PET-OMat-S (machine-learned potential) predicts that BeCu2GeTe2Se2 in C2 has an energy of formation of -0.25 eV per atom.
DFT (r2SCAN) gives In2CoNiSb2 in R3m an energy of formation of -0.10 eV per atom.
hybrid DFT (HSE06) gives the Zn-La-Pt compound ZnLaPt in P4/nmm (remark: doubtful: it includes the strain energy of another functional's geometry) an energy of formation of -0.93 eV per atom.
MACE-MPA-0+D3(BJ) (machine-learned potential) gives TiSn2S3Se3 in R3 an energy of formation of -0.69 eV per atom.
DFT (r2SCAN) gives Zr2Hf2CoIrSi4 in C222 an energy of formation of -0.59 eV per atom.
BEEF-vdW predicts that La2O3 in R-3 has an energy of formation of -3.45 eV per atom. In experiments on La2O3 (A-type hexagonal, P-3m1), the formation enthalpy is -1793.7 kJ/mol.
PET-OMAD-S (machine-learned potential) gives Ga4PSb3 in R3m an energy of formation of -0.14 eV per atom.
DFT (r2SCAN) predicts that TaWO4 in P-421m has an energy of formation of -2.43 eV per atom.
PET-OMat-S+D3(BJ) (machine-learned potential) predicts that In2Ga2SSe3 in Cm has an energy of formation of -0.54 eV per atom.
PBEsol+D3(BJ) gives CsRb2TeF in P4/mmm an energy of formation of -1.76 eV per atom.
r2SCAN+SOC gives Sr2CdBi2 in Cmc21 an energy of formation of -0.87 eV per atom.
vdW-DF-C09 gives Sc2ZrCu3 in P4/mmm (remark: doubtful: it includes the strain energy of another functional's geometry) an energy of formation of -0.20 eV per atom.
hybrid DFT (HSE06) gives the yttrium gallium aluminum carbide Y2GaAlC in P4/mmm an energy of formation of -0.55 eV per atom.
PBEsol+D3(BJ) predicts that CaMgC3 in Pmn21 (remark: doubtful: it includes the strain energy of another functional's geometry) has an energy of formation of 0.06 eV per atom.
hybrid DFT (HSE06) predicts that RbKZnO2 in I4mm has an energy of formation of -1.26 eV per atom.
DFT (PBEsol) gives Ga4AlSb4As in Imm2 an energy of formation of -0.13 eV per atom.